{"formula": "Sn replacing Ga, plus added H, near the interface of an amorphous Al₂O₃ layer on amorphous InGa₃Zn₂O₈", "case": "at a depth of 0.7 Å in amorphous InGa₃Zn₂O₈ from interface 1", "xc": "DFT-HSE06", "remark": "one site in one model; a metastable level; the glass itself may hold the carrier; this method missed its lab check", "trap energy E_T − E_V for the +1/0 transition, with respect to the a-InGa₃Zn₂O₈ valence band [eV]": 1.99}
{"formula": "an O vacancy with added 2 H near the interface of amorphous HfO2 on amorphous InGa3Zn2O8", "case": "2.5 Å into the amorphous InGa3Zn2O8 from interface 1", "xc": "TASK", "remark": "one site in one model; the glass itself may hold the carrier; the passivant doesn't stay bonded at the defect; includes a wider rearrangement of the stack; the same calculation in HSE06 missed its lab check", "trap energy E_T − E_V for the +4/+2 transition, with respect to the a-InGa₃Zn₂O₈ valence band [eV]": 1.72}